Calculated properties

r2SCAN+rVV10 run on (001)-oriented HgMg₂Se₄Zn surface [I-42m, #121] finished: surface energy σ = 0.7 J/m^2